Crystal & System & Functional & Remark & Combined formation (lowest) and long-range migration energy, E_f + E_b, in the +1 charge state [eV] \\
\hline
interstitial H in amorphous In-Sn-Zn-O with an In:Sn:Zn atomic ratio of 4:1:1 & E_F at CBM, ½H2 as reference state, 150-atom structure no. 5 & DD-PBE0 & a learned potential made the glass; the activation energy is too high, to judge by measurements on In-Ga-Zn oxides & 0.02 \\